Computed values

We ran r²SCAN on r²SCAN+rVV10 geometries on the reaction Si-N + H2 → Si-H + H-N of one molecule with one Si-N bond in hydrogenated amorphous silicon carbonitride (SiCN:H) with 21% H (modelled as Si46N32C26H28) (at one 1.81 Å bond picked as typical, with the attacked Si bonded to 3 N and 1 C, and the leaving N to 3 Si at angles of 113° and 121° to the bond) (remark: barely checked against measurements; the glass is a bond-switching model; other bonds change too; this glass's gap and easiest reactions may be those of defects; probably about 0.2 eV too low, to judge by coupled cluster on molecules) and found that its energy of the activated complex relative to the free gas and the bare glass is 2.57 eV and its E_a (from the molecule's lowest state next to the bond) is 1.90 eV.
We ran rev-vdW-DF2 on r²SCAN+rVV10 geometries on the reaction P=O + HCl → P(Cl)-OH of one molecule with one P=O bond in borophosphosilicate glass with three B and two P to 14 Si (modelled as Si28B6P4O75) (lowest found in a search over such bonds) (remark: barely checked against measurements; the glass is a bond-switching model; probably about 0.2 eV too low, to judge by coupled cluster on molecules; the molecule may have easier ways to react) and found that its energy of the activated complex relative to the free gas and the bare glass is 0.58 eV.
When the reaction La-O + CH3OH → La-OCH3 + H-O of one molecule with one La-O bond in amorphous La2Si2O7 (mean over 2 typical bonds) is calculated with r²SCAN on r²SCAN+rVV10 geometries (remark: barely checked against measurements; a learned potential made the glass; probably about 0.2 eV too low, to judge by coupled cluster on molecules; the search is unsure in glasses with a metal; the molecule may have easier ways to react), the energy of the activated complex relative to the free gas and the bare glass is 2.23 eV.
When the etch step (*O)2SiCl2 + HCl(g) + H2O(g) → (*O)SiCl3 + *OH + H2O(g) (HCl breaking the Si-O back bond, with H2O as the proton's relay) on geminal-silanol-terminated α-quartz SiO2(0001) (9.7 OH nm⁻²) (simulation cell of 1.44 nm²) is calculated with HSE06-D3(BJ)//r²SCAN+rVV10 (remark: r2SCAN+rVV10 missed its lab check on barriers; a lower path may exist), the barrier height relative to the separated reactants is 1.23 eV and the E_a,rev (from adsorbed products) is 1.21 eV.